{"formula": "Cu3IrCd8", "sg": "Pm-3m", "case": "at the lattice parameters of Cu3IrIn8", "xc": "hybrid DFT (HSE06)", "bulk modulus B [GPa]": 55}
{"formula": "GeTeS4", "sg": "P2/m", "xc": "rev-vdW-DF2", "bulk modulus B [GPa]": 33}
{"formula": "IrRh7", "sg": "Fm-3m", "xc": "hybrid DFT (HSE06)", "bulk modulus B [GPa]": 308}
{"formula": "NbIr2", "sg": "C2/m", "case": "at the lattice parameters of CrIr2", "xc": "DFT (r2SCAN)", "bulk modulus B [GPa]": 545}
{"formula": "Mn2Pd4InPb", "sg": "R-3m", "xc": "DFT (PBEsol)", "bulk modulus B [GPa]": 140}
{"formula": "Sn5SSe3Te", "sg": "R3m", "xc": "PET-OMat-S (machine-learned potential)", "bulk modulus B [GPa]": 33}
{"formula": "Eu2InBi5", "sg": "I4/mmm", "xc": "DFT (PBEsol)", "remark": "not the ground state", "bulk modulus B [GPa]": 50}
{"formula": "InAl4P4As", "sg": "I-4", "xc": "GFN1-xTB (tight binding)", "bulk modulus B [GPa]": 69}
{"formula": "Cs3KAg2As2", "sg": "Pm", "xc": "DFT (PBEsol)", "bulk modulus B [GPa]": 19}
{"formula": "Y6RuO12", "sg": "R-3", "xc": "MACE-MPA-0 (machine-learned potential)", "bulk modulus B [GPa]": 137}
{"formula": "Mg2AgAl", "sg": "P63/mmc", "xc": "EAM (force field)", "bulk modulus B [GPa]": 56}
{"formula": "Co2NbGe2", "sg": "I4/mmm", "xc": "PET-OMat-S (machine-learned potential)", "bulk modulus B [GPa]": 172}
{"formula": "SmAu2Ge2", "sg": "I4/mmm", "xc": "PET-OMat-S (machine-learned potential)", "bulk modulus B [GPa]": 90}
{"formula": "Ru4Cu3Al3", "sg": "Cm", "xc": "PET-OMat-S (machine-learned potential)", "bulk modulus B [GPa]": 173}
{"formula": "CaYCu2Ga", "sg": "Imm2", "xc": "DFT (r2SCAN)", "bulk modulus B [GPa]": 71}
{"formula": "half-Heusler LuNiSb", "sg": "F-43m", "xc": "AM05+U", "bulk modulus B [GPa]": 107}